rVV10 gives GaSb2ScTe6 [R3m] an enthalpy of formation of -0.37 eV per atom. PBEsol gives AsIr2O8P [Imm2] (remark: doubtful) an enthalpy of formation of -1.09 eV per atom. r2SCAN-L predicts that Ta3Mo5 [C2] (remark: doubtful: it includes the strain energy of another functional's geometry) has an enthalpy of formation of -0.15 eV per atom. HSE06 predicts that GaLiSSe [I212121] has an enthalpy of formation of -1.10 eV per atom. TM gives WRu3 [Pmm2] (remark: doubtful: it includes the strain energy of another functional's geometry) an enthalpy of formation of -0.01 eV per atom. LDA predicts that Ag2CuIn [Imm2] (remark: doubtful: it includes the strain energy of another functional's geometry) has an enthalpy of formation of 0.03 eV per atom. optB86b-vdW gives At2Zn [P42/nmc] an enthalpy of formation of -0.58 eV per atom. r2SCAN gives AlIn3N2Sb2 [Pm] an enthalpy of formation of -0.21 eV per atom.